Simulation summary

When a two-dimensional structure of Bi2Sb2S3Te3 is calculated with PBE, the ionization energy is 5.4 eV.
We ran BLYP+D3(BJ) on a two-dimensional structure of InGaSe2 (space group R3m) (4-layer) and found that its energy of cleavage is 0.6 J m⁻².
When TiNiGe2 (010) (space group Pmn21) (film thickness 11.8 Å) is calculated with r2SCAN, the work function φ is 4.1 eV.
When Rb2KB2Ta3O12 (space group Amm2) is calculated with PBEsol, the calculated band gap E_g is 2.6 eV.